First-principles data

Q: What does evGW@r²SCAN give for stannite Cu2CdSiTe4 [I-42m] (+1.5% biaxial strain in the (001) plane)?
A: The calculated band gap is 1.02 eV.

Q: What does PBEsol give for TaIr3 [P63/mmc]?
A: The calculated band gap is 0.00 eV.

Q: What does HSE06 give for Au$_{3}$AsTe$_{4}$ [I-42m, no. 121] ((001) biaxial strain, ε = +2.25%)?
A: The density of states within about 0.2 eV of the Fermi level is 0.231 states/eV per atom, the energy relative to the unstrained cell is 4.095 meV/atom and the mean in-plane stress, positive in tension is 0.962 GPa.

Q: What does PBEsol give for HP-Bi$_{2}$O$_{3}$ ((10-10) biaxial strain, ε = +0.8%)?
A: The static permittivity is 45.9.
Experiment gives unstrained Bi2O3 (P21/c) a static permittivity of 18.2 (298 K, at 2 MHz).

Task: estimate the r²SCAN+SOC result for Ti$_{2}$GaC [R3m, no. 160].
Answer: energy of formation -0.86 eV per atom

Q: What does TM give for CdZn3Te4 [R3m] (+3% uniaxial strain along [11-20])?
A: The calculated band gap is 1.13 eV.

Q: What does r2SCAN give for Ag2AuZn3 [R-3m]?
A: The density is 10.56 g/cm³, the mean distance to the nearest neighbour is 2.700 Å, the lattice constant a is 5.109 Å, the lattice constant c is 12.70 Å and the mean distance from the Ag site to its 16 nearest neighbours is 3.044 Å.

Q: What does PET-OMat-S (machine-learned potential) give for Sn$_{3}$As$_{2}$SeS$_{5}$ [P1, no. 1]?
A: The shear modulus (Hill average) is 12.79 GPa, the Young's modulus (Hill average) is 33.87 GPa, the highest zone-centre vibration of the computed cell is 346.1 cm⁻¹, the energy of mixing from Sn3As2S6 and Sn3As2Se6 in the P-3 structure is 1.360 meV/atom, the Poisson's ratio (Hill average) is 0.324 and the longitudinal speed of sound in a polycrystal is 3.405 km/s.